First-principles data

We ran r2SCAN+rVV10 on the (21-31) facet of sulfur in R-3 and found that its surface energy is 0.2 J m-2.
We ran r2SCAN+D4 on the (0001) facet of Bi3Se4 in R-3m and found that its surface energy is 0.1 J m-2.
We ran r2SCAN+rVV10 on the (110) facet of Cs2TlP7 in Cc (remark: perhaps lowered by a distortion) and found that its surface energy is 0.3 J m-2.
When the (001) facet of LiLuMg18Se16S4 in P4/mmm is calculated with r2SCAN+rVV10, the surface energy is 0.5 J m-2.
We ran r2SCAN on the (001) surface of wilkmanite (Ni3Se4) in C2/m and found that its surface energy is 0.3 J m-2.
When the (102) facet of CdGa2SnP4 in I-4 is calculated with r2SCAN+rVV10, the surface energy is 0.9 J m-2.
We ran r2SCAN on the (100) surface of Ga2OF4 in P21/c and found that its surface energy is 0.7 J m-2.
When the (11-24) facet of titanium carbide in P63/mmc is calculated with r2SCAN, the surface energy is 2.4 J m-2. Measurements on TiC (Fm-3m) find a mean surface energy of 1.19 J/m² (face).